DFT results

Formula & Symmetry & System & Method & Remark & Result \\
\hline
trigonal GaAlAsSb & P3m1, #156 & shear strain of +3.6% between the [1$\bar{1}$00] and [0001] directions & PET-OMAD-S (machine-learned potential) & without LO-TO splitting & highest phonon wavenumber at q = 0 (without LO–TO splitting) 342 1/cm \\
rhombohedral PbMgS$_{2}$ & R3m, #160 & under an applied pressure of 1.5 GPa & rev-vdW-DF2 & - & conduction-band effective mass 0.53 m_0 \\
Ga2TeSe & - & sheet & DFT-PBE & - & lattice parameter a 3.980 Å; average nearest-neighbor distance ⟨d$_{NN}$⟩ 2.540 Å; height difference Δz between the highest and lowest atoms 4.922 Å; shortest bond length from Te to its first coordination sphere 2.660 Å; longest Te–X distance (X = first-shell neighbor) 2.660 Å \\
orthorhombic PtNiGe$_{2}$ & Pmc2$_{1}$, #26 & ε_[001] = -2%, uniaxial & DFT-PBE & - & longest Pt–X distance (X = first-shell neighbor) 2.973 Å; average strain perpendicular to the loading direction 0.797 % \\
MoFeSn & P63/mmc & -3% biaxial strain in the (0001) plane & SCAN & - & magnetization M 0.00 μB per atom \\
rhombohedral InGa$_{2}$AlO$_{6}$ & R3, #146 & - & MACE-MPA-0 (machine-learned potential) & - & G$_{H}$ 82.64 GPa; modulus of elasticity (Hill average) 215.9 GPa; elastic constant C$_{11}$ 332.0 GPa; elastic constant C$_{12}$ 152.4 GPa; elastic constant C$_{13}$ 108.4 GPa; elastic constant C$_{33}$ 285.5 GPa \\
monoclinic Ga$_{2}$Al$_{2}$PAs$_{3}$ & Cm, #8 & +2% strain along [100], no Poisson relaxation & DFT-PBE & - & directionally averaged hole effective mass (harmonic mean) 0.188 m_0 \\
monoclinic GeSi$_{5}$N$_{8}$ & Pm, #6 & under biaxial strain of -2% in the (001) plane & DFT-PBE & - & calculated E$_{g}$^dir 4.347 eV \\